Simulation summary

amorphous 1:3:2 indium-gallium-zinc oxide, Zn atom (neighbours O at 1.95, 1.95, 2.17, 2.17 and 2.21 Å; nearest metal Ga at 2.94 Å), melt-quench model no. 2, without defects by LAK ΔSCF on r2SCAN geometries (remark: not checked against measurements; a learned potential made the glass) -> ΔBE(Zn 2p) relative to the Zn mean in the defect-free film 0.11 eV
the reaction HCN* → CH* + N* on Ir(111) precovered with 3.9 C per nm², 1.03 nm² cell by optB88-vdW//rev-vdW-DF2 (remark: not checked against measurements; the search may have missed a lower arrangement of the layer) -> ΔE of reaction with adsorbates at infinite separation -0.10 eV
wurtzite Al0.75Sc0.25N co-doped with Mg (2.08% of cation sites) and Zr (2.08% of cation sites), relaxed lattice parameters and positions (zero stress), one Al34Sc12ZrMgN48 SQS, no configurational averaging by r2SCAN+rVV10 (remark: this method missed its lab check) -> ε∞ (E ⊥ c) 4.87, out-of-plane optical dielectric constant (parallel to c) 5.09
amorphous 2:1:1 indium-gallium-zinc oxide, O atom (bonded to 2 Ga and 2 Zn; 2.93 Å from the defect) at interstitial H (charge +1; as a hydroxyl; nearest metals Zn at 2.3 Å, Zn at 2.3 Å, In at 2.6 Å, Ga at 2.8 Å and In at 3.0 Å) by DFT-r2SCAN (remark: such values missed their lab check; a learned potential made the glass) -> C_Q(¹⁷O) -2.30 MHz, electric-field-gradient (EFG) asymmetry η 0.86
diamond cubic Si in Fd-3m, interstitial H next to interstitial O, charge 0, spin 1/2, about Cs symmetry, nucleus: Si with 1 H at 1.72 Å and 3 Si at 2.32 Å, with the most spin by r2SCAN on HSE06 geometries (remark: this charge is never the stable one; probably depends on the cell's size; the isotropic part lacks core polarization) -> Si-29 contact hyperfine constant -87.6 MHz, ²⁹Si dipolar hyperfine coupling T (A∥ = a_iso + 2T) -26.4 MHz
ZnO:Nb (P63mc, [Nb] = 2.6×10²¹ cm⁻³, 6.25% of Zn sites), neutral dopants on a regular lattice, r2SCAN cell of the dopant-free crystal, SOC off by TASK on r2SCAN geometries (remark: not checked against measurements) -> doping-induced valence band edge shift (aligned at the host cores) 0.001 eV, band-unfolding weight of the VBM state 72 %, Nb character of the VBM 0.1 %, VBM exchange splitting ΔEex (minority − majority) 0.007 eV, shift of the conduction band minimum on doping, referenced to the host atomic cores -0.119 eV, band-unfolding weight of the CBM state 94 %
Ru(0001) (clean surface), reaction Hf(NEtMe)4 → C12H31HfN4* + H* (by C-H scission; Hf(NEtMe)4 = tetrakis(ethylmethylamido)hafnium) at a full inhibitor layer of 3-hexyne (bound by hexyne → C6H9* + ½ H2; 3.2 per nm²), less one molecule per cell,, 1.57 nm² periodic slab model by optB88-vdW//r2SCAN+rVV10 (remark: not checked against measurements; an unconfirmed saddle) -> transition-state energy relative to the separated reactants 0.10 eV, Ea from the adsorbed state 1.03 eV, increase in TS energy caused by the inhibitor, relative to the uninhibited surface, each at its best site 2.73 eV
the reaction cyclo[C(CH3)(SiH)CHCHCHCH]* → (MeCp)* + SiH* on Sc/Si-terminated ScSi(010) (axes c < a < b) by harmonic transition-state theory on RPBE//rev-vdW-DF2 (remark: the program warned about an electronic state) -> decadic logarithm of the forward rate coefficient in s⁻¹ at 200 °C 9.4, decadic logarithm of the forward rate coefficient in s⁻¹ at 300 °C 9.9, decadic logarithm of the forward rate coefficient in s⁻¹ at 400 °C 10.3, lg(k_rev/s⁻¹) at 300 °C, site-normalised, unit coverages -4.1
Ce-doped polar orthorhombic ZrO2 (Pca2₁) with Ce on 6.25% of cation sites, one Zr30Ce2O64 quasi-random supercell as a single-domain (001) film, equibiaxial strain of +2%, Voigt axes set with 1 on the long axis and 3 on the polarization vector counted from the fluorite structure by DFT-r2SCAN (remark: not checked against measurements) -> stress-form piezoelectric constant (e33) -2.23 C/m2, stress-form piezoelectric constant (e31) -3.42 C/m2, stress-form piezoelectric constant (e32) -2.29 C/m2, stress-form piezoelectric constant (e15) -0.59 C/m2, stress-form piezoelectric constant (e24) 0.53 C/m2
zinc-blende GeSi in F-43m, Se on Ge's site, ordered model, charge +1, 1 unpaired electron, no free-carrier scattering, 1e20 defects/cm³ by r2SCAN + T-matrix and Boltzmann transport (remark: this method missed its lab check on dopants that give free carriers; leaves out scattering by the defect's spin or reorientation; the real, disordered material conducts heat much less well) -> lattice thermal conductivity (LTC) at T = 200 K 52.4 W/(m K), lattice thermal conductivity (LTC) at T = 400 K 32.6 W/(m K), lattice thermal conductivity (LTC) at T = 600 K 25.0 W/(m K)
3R-MoS2 in No. 160, copper at an interstitial site, using elemental reference phases for the atomic chemical potentials by DFT-HSE06 (remark: a lower state may be missing; not checked against measurements) -> formation energy ΔEf with the Fermi level at the center of the bandgap 0.93 eV, most stable charge state with the Fermi level at midgap 1 e, E_f(q = +1, EF = E_VBM) 0.26 eV
4H-SiC in P63mc, Mg on C's site, 4H polytype, quasi-cubic (k) C site, neutral, Mg relaxed off the site, like an interstitial beside a vacancy by DFT-r2SCAN -> distance r(Mg–Si) to the 3rd nearest of the Si atoms adjacent to Mg or to its site before relaxation 2.28 Å, radial force constant for the 3rd shortest Mg–Si contact (counting Si atoms neighbouring Mg or its unrelaxed site) 11.6 eV/Å², Mg–Si distance (4th nearest Si among the neighbors of Mg and of its original site) 2.73 Å, Mg–Si stretching force constant for the 4th nearest Si among the neighbors of Mg and of its initial site 2.6 eV/Å²
zero-bias junction of FE Hf0.5Zr0.5O2(001) (Pca2_1) with Ti-terminated TiN(111) on both sides, 8 cation planes thick, ordered alloy, rock-salt TiN strained to fit the film, abrupt single-domain model, polarization counted from cubic fluorite, with Ti in place of all the outermost cations at its top interface, polarized away from the top interface by RPBE on r2SCAN+rVV10 geometries (remark: the same calculation in HSE06 missed its lab check; the film became distorted at an interface) -> conduction-band offset from the electrode Fermi level (P away from the interface) 1.16 eV, electron Schottky barrier height with polarization pointing toward the interface 0.41 eV, hole barrier height for polarization directed away from the interface 2.96 eV, hole Schottky barrier height with polarization pointing toward the interface 3.71 eV
formation of MoO(NH)Cl2* and H* from MoO(NH2)Cl2* on the Mo/N-terminated β-Mo2N(001) slab by harmonic transition-state theory on optB88-vdW//rev-vdW-DF2 (remark: the same calculation in rev-vdW-DF2 missed its lab check on barriers) -> decadic logarithm of the forward rate coefficient in s⁻¹ at 200 °C 0.0, decadic logarithm of the forward rate coefficient in s⁻¹ at 300 °C 2.4, decadic logarithm of the forward rate coefficient in s⁻¹ at 400 °C 4.0, lg(k_rev/s⁻¹) at 300 °C, site-normalised, unit coverages 2.0
gas-phase reaction CoHF → Co + HF by transition-state theory on r2SCAN-D4//PBE0-D3(BJ) (remark: not checked against measurements) -> decadic logarithm of k∞ in s⁻¹ at a temperature of 200 °C -7.5, decadic logarithm of k∞ in s⁻¹ at a temperature of 300 °C -3.7, decadic logarithm of k∞ in s⁻¹ at a temperature of 400 °C -1.1
unsupported slab model of β-Ga2O3(001) built from 6 cation layers of the C2/m crystal, indexed on a 12.2 × 3.0 × 5.8 Å cell, 2×1 cell, with 1 × (O replaced by 2 F) on each face per 37 Å² cell by r2SCAN on r2SCAN+rVV10 geometries (remark: not checked against measurements) -> surface energy (mean of both faces, relative to the crystal and free HF and H2O at 0 K) 0.71 J/m^2, energy relative to the bulk β (C2/m) phase and free HF and H2O at 0 K 137.6 meV per cation, E_sub per substitution of 2 F for one O on the pristine slab, using HF and producing H2O (negative when energetically favoured) -2.100 eV, absolute difference in E_vac between the top and bottom surfaces 0.00 eV
Sb(SiMe3)3 adsorbed on α-cristobalite SiO2(101) with 4.9 single silanols per nm², 0.61 intact molecules per nm² by r2SCAN+rVV10 -> distortion energy of the surface on adsorption 0.17 eV, adsorbate preparation energy 0.06 eV, interaction energy (E_int) of the distorted fragments, adsorbate and surface -1.13 eV, non-local van der Waals contribution to the adsorption energy -0.56 eV
otherwise H-terminated Si(001)-(2×1), reaction Cl* + H* → HCl(g) (recombinative desorption) at the two atoms of one dimer (Si-Cl and Sn-H), 2.36 nm² simulation cell by transition-state theory on HSE06-D3(BJ)//r2SCAN+rVV10 with a ωB97M-V cluster correction (remark: r2SCAN+rVV10 missed its lab check on barriers; the products lie above the transition state) -> base-10 logarithm of the barrier-crossing rate constant in s⁻¹ at 400 °C -3.1, base-10 logarithm of the barrier-crossing rate constant in s⁻¹ at 600 °C 0.6, base-10 logarithm of the barrier-crossing rate constant in s⁻¹ at 800 °C 3.0, base-10 logarithm of the barrier-crossing rate constant in s⁻¹ at 1000 °C 4.6
TiSi2 in No. 70, structure type C54, axis convention c > a > b, tensile axis [011], other σij = 0 by DFT-PBEsol (remark: past the first instability in r2SCAN) -> true tensile stress at 12.5% strain 26.0 GPa, true tensile stress at 15% strain 27.5 GPa, true tensile stress at 17.5% strain 28.3 GPa, true tensile stress at 20% strain 27.6 GPa
step in which adsorbed CoH(PF3)4 and adsorbed H react to give adsorbed Co(PF3)4 and adsorbed H2 on Al/Co-terminated CoAl(110) by r2SCAN+rVV10//rev-vdW-DF2 (remark: the same calculation in rev-vdW-DF2 missed its lab check; only an estimate, as no saddle converged; the slab's lower magnetic state isn't used) -> ETS − EIS, with the reactants adsorbed separately as the initial state 0.74 eV
C solute at the Σ13(510)[001] symmetric tilt grain boundary of fcc Cu, interstitial solute, N/A = 3.07 nm⁻² by LAK + Landauer transport (remark: the same calculation in r2SCAN missed its lab check on pure metals' clean boundaries; may not be converged) -> ΔγGB (specific resistance change from the clean GB) 0.325 fΩ m², area-specific resistance 0.440 fΩ m², average reflection probability R 33.1 %, Landauer conductance divided by cross-sectional area 0.7532 ×10¹⁵ S/m²
rock salt Zn0.67Mg0.33O with Y on 8.33% of the cation sites and compensating vacancies on 4.17% of the cation sites, stress-free, one quasi-random Zn26Mg16Y4O48 cell by r2SCAN+rVV10 -> effective number of nearest neighbors of Zn 5.7, mean interatomic distance from Zn to its bonded neighbors 2.127 Å, effective number of nearest neighbors of Mg 5.9, mean interatomic distance from Mg to its bonded neighbors 2.110 Å, effective number of nearest neighbors of Y 5.8, mean interatomic distance from Y to its bonded neighbors 2.224 Å
amorphous Si2N2O with surface concentrations [NH2] = 1.7 nm⁻², [OH] = 3.4 nm⁻² and [NH] = 3.4 nm⁻², etch step (*NH)2(*O)SiF + HF(g) + H2O(g) → (*NH)(*O)SiF2 + *NH2 + H2O(g) (HF breaking the Si-N back bond, with H2O as the proton's relay), Si site with initial bond lengths Si–F 1.59 Å, Si–O 1.64 Å, Si–N 1.69 and 1.71 Å, 1.71 Å bond cleaved, 1.18 nm² cell by r2SCAN+rVV10 (remark: not checked against measurements; its edge-sharing tetrahedra may be unusually reactive; one patch of a glass that a learned potential made; one site of one small amorphous model; the surface is metastable, as it has a lower form) -> reaction energy ΔEr (free reactants → free products) -1.37 eV, reaction energy from separated reactants to adsorbed products -1.93 eV, desorption energy of the gas-phase product 0.56 eV
monoclinic HfO2 in No. 14, arsenic-for-oxygen substitution, O site, CN = 3 (Hf), d_avg = 2.08 Å, M = 0 μB (q = +5), 1 μB (q = +4), metastable at q = +4 by HISS (remark: it has rearranged away from the named sites; one charge is never the lowest (negative U)) -> configuration-coordinate difference ΔQ between the q = +5 and q = +4 equilibrium geometries 6.24 amu^½ Å, maximum displacement of any atom between the q = +5 and q = +4 geometries 0.49 Å
gaseous SiF3(OCH2CF3), name: trifluoro(2,2,2-trifluoroethoxy)silane by ωB97M-V without VV10//ωB97X-D3(BJ) -> total dipole moment 2.23 D
bare Mo(110), Ga atom (bonded to 3 C, and to 3 Mo of the surface) of intact adsorbed GaMe3, coverage 0.89 per nm² by PBEsol ΔSCF on r2SCAN+rVV10 geometries (remark: its lab check passed, but had no case like this; its calibration, in a metal, may not carry over; at best metastable, as a reacted form is lower) -> binding energy of the Ga 2p3/2 photoemission line (zero at the Fermi level, calibrated using one measured line) 1116.10 eV
LuPb3 in No. 221 by RPBE + Boltzmann transport with electron-phonon scattering (remark: the same calculation in r2SCAN missed its lab check) -> resistivity due to electron-phonon scattering at 295 K 38.0 micro-ohm cm, electron mean free path at 295 K, ρλ/ρph 2.72 nm
*CH2CCH → *CHCCH + *H on the Co/Si-terminated CoSi2(110) facet by RPBE//rev-vdW-DF2 (remark: not checked against measurements) -> ΔE of reaction with adsorbates at infinite separation 0.59 eV
one added water molecule (whole or as two hydroxyls) in amorphous In-Zn oxide (In:Zn = 1:3), mean over sites beside voids, Fermi level at the conduction band minimum, against water vapour by DD-PBE0 (remark: a learned potential made the glass; not checked against measurements, and a related check on crystals missed; without dispersion) -> formation energy (charge 0, as two hydroxyls) -0.79 eV
wurtzite BeO in No. 186, migration of the carbon interstitial, path: the lowest for long-range travel, charge -2 by DFT-r2SCAN (remark: a rival form or path lies close; not checked against measurements) -> minimum eigenvalue of ΔPij = Pij(saddle) − ⟨Pij(ground state)⟩, averaged over orientations, P being the elastic dipole tensor (positive for expansion) -11.0 eV, middle principal value of the elastic dipole difference between the transition state and the orientational average of the ground state, positive for expansion 2.1 eV, maximum eigenvalue of the elastic dipole difference P_saddle − ⟨Pgs⟩, with ⟨ ⟩ the average over orientations (positive = expansive) 12.6 eV
Al/F co-substituted polar orthorhombic HfO2, Al at 12.5% of the cation sublattice and F at 6.25% of the anion sublattice, zero pressure, single Hf28Al4O60F4 SQS realization, uniform (no nucleation or domain walls) switching through the tetragonal phase by DFT (LDA) (remark: the same calculation in r2SCAN+rVV10 missed its lab check; a more distorted form of the stress-free polar phase is lower; the tetragonal structure is distorted; real films switch at far lower fields) -> Ec,int from the path's maximum slope, forward direction 11.8 MV/cm, intrinsic coercive field from max. dE/dP along the path, backward switching 10.1 MV/cm
amorphous In-Ga-Zn oxide (In:Ga:Zn = 5:1:3), O atom (bonded to 2 In, 1 Ga and 1 Zn at 1.90 to 2.23 Å), defect-free, quenched sample 4 by r2SCAN with semicore states (remark: such values missed their lab check; a learned potential made the glass) -> C_Q(¹⁷O) 2.14 MHz